With r²SCAN, we obtain for Ru2PdPtO8 [Immm] a D$_{calc}$ of 8.216 g cm⁻³, an average nearest-neighbor distance ⟨d$_{NN}$⟩ of 1.944 Å, a lattice parameter a of 6.290 Å, a cell length b of 6.356 Å, a unit cell dimension c of 6.385 Å and a mean interatomic distance between palladium and its 6 nearest neighbouring atoms of 2.026 Å.
With r²SCAN, we obtain for Li$_{2}$MgSnS$_{4}$ [P2/m] a D$_{calc}$ of 3.279 g cm⁻³, an average nearest-neighbor distance ⟨d$_{NN}$⟩ of 2.571 Å, a lattice parameter a of 6.374 Å, a cell length b of 3.700 Å, a unit cell dimension c of 6.468 Å and an interaxial angle β in the conventional cell of 108.8 degrees.
With r²SCAN, we obtain for Cs$_{2}$Na$_{2}$OI$_{2}$ [I4/mmm] a D$_{calc}$ of 3.916 g cm⁻³, an average nearest-neighbor distance ⟨d$_{NN}$⟩ of 2.875 Å, a lattice parameter a of 5.174 Å, a unit cell dimension c of 18.43 Å and a mean interatomic distance between sodium and its 2 nearest neighbouring atoms of 2.587 Å.
With r²SCAN, we obtain for Ta$_{6}$AlSn [Pm$\bar{3}$] a D$_{calc}$ of 14.21 g cm⁻³, an average nearest-neighbor distance ⟨d$_{NN}$⟩ of 2.669 Å, a lattice parameter a of 5.240 Å and an avg. NN distance at the Sn site (12 neighbors) of 2.938 Å.
With r²SCAN, we obtain for Zr3HfCN3 [Amm2] a D$_{calc}$ of 8.615 g cm⁻³, an average nearest-neighbor distance ⟨d$_{NN}$⟩ of 2.280 Å, a lattice parameter a of 3.254 Å, a cell length b of 6.518 Å, a unit cell dimension c of 9.201 Å and an avg. NN distance at the Hf site (6 neighbors) of 2.276 Å.
Calculations on ordered ZnSe$_{0.5}$S$_{0.5}$ [P$\bar{4}$m2] (m/n superlattice, m = 2, n = 2) with r²SCAN yield a D$_{calc}$ of 4.756 g cm⁻³, an average nearest-neighbor distance ⟨d$_{NN}$⟩ of 2.383 Å, a lattice parameter a of 3.911 Å, a unit cell dimension c of 11.04 Å, a mean interatomic distance between sulfur and its 4 nearest neighbouring atoms of 2.351 Å and a mean interatomic distance between selenium and its 4 nearest neighbouring atoms of 2.437 Å.
With r2SCAN+D3(BJ), we obtain for carbon disulfide [C2/c] a D$_{calc}$ of 1.592 g cm⁻³, an average nearest-neighbor distance ⟨d$_{NN}$⟩ of 1.552 Å, a lattice parameter a of 8.006 Å, a cell length b of 7.970 Å, a unit cell dimension c of 5.824 Å and an interaxial angle β in the conventional cell of 121.3 degrees. In experiments on CS2 (phase not stated), the density is 1.5539 g/cm³ (157.5 K).
With HSE, we obtain for RbLiHgSe$_{2}$ [I$\bar{4}$m2] a D$_{calc}$ of 5.455 g cm⁻³, an average nearest-neighbor distance ⟨d$_{NN}$⟩ of 2.888 Å, a lattice parameter a of 4.355 Å, a unit cell dimension c of 14.47 Å and an avg. NN distance at the Hg site (4 neighbors) of 2.685 Å.
Calculations on BaCaAuAs [F-43m] with r²SCAN yield a D$_{calc}$ of 6.678 g cm⁻³, an average nearest-neighbor distance ⟨d$_{NN}$⟩ of 3.311 Å, a lattice parameter a of 7.645 Å and an avg. NN distance at the As site (8 neighbors) of 3.311 Å.
With r²SCAN, we obtain for trigonal Rb2K2SeSO6 [P3m1, no. 156] a D$_{calc}$ of 3.190 g cm⁻³, an average nearest-neighbor distance ⟨d$_{NN}$⟩ of 2.050 Å, a lattice parameter a of 6.125 Å, a unit cell dimension c of 7.308 Å, a mean interatomic distance between potassium and its 6 nearest neighbouring atoms of 2.864 Å and a mean interatomic distance between rubidium and its 6 nearest neighbouring atoms of 3.017 Å.
With r²SCAN, we obtain for AgCuSi [P$\bar{6}$m2] a D$_{calc}$ of 7.534 g cm⁻³, an average nearest-neighbor distance ⟨d$_{NN}$⟩ of 2.552 Å, a lattice parameter a of 4.189 Å, a unit cell dimension c of 2.894 Å and an avg. NN distance at the Si site (3 neighbors) of 2.418 Å.
Calculations on AuPt$_{2}$ [C2/m] with GGA-PBEsol yield a D$_{calc}$ of 20.64 g cm⁻³, an average nearest-neighbor distance ⟨d$_{NN}$⟩ of 2.746 Å, a lattice parameter a of 10.68 Å, a cell length b of 2.759 Å, a unit cell dimension c of 6.709 Å and an interaxial angle β in the conventional cell of 107.1 degrees.
Calculations on TaRhIr$_{2}$ [P4/mmm] with r²SCAN yield a D$_{calc}$ of 18.90 g cm⁻³, an average nearest-neighbor distance ⟨d$_{NN}$⟩ of 2.745 Å, a lattice parameter a of 3.896 Å, a unit cell dimension c of 3.868 Å and an avg. NN distance at the Ir site (12 neighbors) of 2.748 Å.
Calculations on Rh$_{2}$ZnGe [Fm$\bar{3}$m] with r²SCAN yield a D$_{calc}$ of 10.60 g cm⁻³, an average nearest-neighbor distance ⟨d$_{NN}$⟩ of 2.596 Å, a lattice parameter a of 5.996 Å and an avg. NN distance at the Rh site (8 neighbors) of 2.596 Å.
Calculations on La4CuAu2Ge [Pmm2] with GGA-PBEsol yield a D$_{calc}$ of 8.696 g cm⁻³, an average nearest-neighbor distance ⟨d$_{NN}$⟩ of 2.959 Å, a lattice parameter a of 4.150 Å, a cell length b of 4.491 Å, a unit cell dimension c of 11.12 Å and a mean interatomic distance between gold and its 9 nearest neighbouring atoms of 3.092 Å.
Calculations on SnTaGe2 [Pmc21] with r²SCAN yield a D$_{calc}$ of 8.313 g cm⁻³, an average nearest-neighbor distance ⟨d$_{NN}$⟩ of 2.624 Å, a lattice parameter a of 3.941 Å, a cell length b of 8.397 Å, a unit cell dimension c of 5.372 Å and an avg. NN distance at the Ta site (4 neighbors) of 2.640 Å.
With r²SCAN, we obtain for AcInS$_{2}$ [P2$_{1}$/m] a D$_{calc}$ of 6.418 g cm⁻³, an average nearest-neighbor distance ⟨d$_{NN}$⟩ of 2.786 Å, a lattice parameter a of 6.065 Å, a cell length b of 4.494 Å, a unit cell dimension c of 8.211 Å and an interaxial angle β in the conventional cell of 110.2 degrees.
Calculations on BeCd3SeTe3 [Cm] with r²SCAN yield a D$_{calc}$ of 5.559 g cm⁻³, an average nearest-neighbor distance ⟨d$_{NN}$⟩ of 2.577 Å, a lattice parameter a of 16.16 Å, a cell length b of 4.395 Å, a unit cell dimension c of 7.633 Å and an interaxial angle β in the conventional cell of 117.1 degrees.
Calculations on ordered Sc$_{2}$In$_{0.5}$Ga$_{0.5}$C [P$\bar{6}$m2] with r²SCAN yield a D$_{calc}$ of 4.506 g cm⁻³, an average nearest-neighbor distance ⟨d$_{NN}$⟩ of 2.496 Å, a lattice parameter a of 3.322 Å, a unit cell dimension c of 14.97 Å and an avg. NN distance at the Ga site (12 neighbors) of 3.188 Å.
With r²SCAN, we obtain for TiIrAg$_{2}$ [P4/mmm] a D$_{calc}$ of 11.89 g cm⁻³, an average nearest-neighbor distance ⟨d$_{NN}$⟩ of 2.668 Å, a lattice parameter a of 3.774 Å, a unit cell dimension c of 4.470 Å and an avg. NN distance at the Ag site (12 neighbors) of 2.839 Å.
Calculations on Ge$_{2}$HfN$_{4}$ [R3m] with r²SCAN yield a D$_{calc}$ of 8.040 g cm⁻³, an average nearest-neighbor distance ⟨d$_{NN}$⟩ of 1.974 Å, a lattice parameter a of 6.010 Å, a unit cell dimension c of 15.05 Å and an avg. 1NN shell distance (Hf site) of 2.098 Å.
With r²SCAN, we obtain for LuPt$_{2}$Al$_{3}$ [P6/mmm] a D$_{calc}$ of 10.50 g cm⁻³, an average nearest-neighbor distance ⟨d$_{NN}$⟩ of 2.672 Å, a lattice parameter a of 5.308 Å, a unit cell dimension c of 4.186 Å and an avg. NN distance at the Lu site (18 neighbors) of 3.275 Å.
Calculations on Nb$_{2}$VS$_{3}$ [R32] with r²SCAN yield a D$_{calc}$ of 6.187 g cm⁻³, an average nearest-neighbor distance ⟨d$_{NN}$⟩ of 2.468 Å, a lattice parameter a of 5.644 Å, a unit cell dimension c of 9.719 Å, a mean interatomic distance between niobium and its 6 nearest neighbouring atoms of 2.492 Å and a mean interatomic distance between vanadium and its 6 nearest neighbouring atoms of 2.465 Å.
With GGA-PBEsol, we obtain for LiPtGa2 [Fm-3m] a D$_{calc}$ of 10.05 g cm⁻³, an average nearest-neighbor distance ⟨d$_{NN}$⟩ of 2.636 Å, a lattice parameter a of 6.088 Å and an avg. NN distance at the Ga site (8 neighbors) of 2.636 Å. In experiments on it, a = 6.055 Å (filled CaF2 type).